DFT results

GGA-PBE predicts that LiGd4Zn (P4/mmm, tetragonal) has an E_f of -0.1 eV atom⁻¹.
the learned potential PET-MAD, at its own relaxed structure and not DFT's gives Mg2IrPt2Al (P4mm, tetragonal) an atomic volume predicted by a machine-learning interatomic potential of 14.73 Å3/atom, a formation energy predicted by a machine-learning potential of -0.907 eV atom⁻¹ and an energy with respect to competing phases using a machine-learning interatomic potential of 60 meV/atom.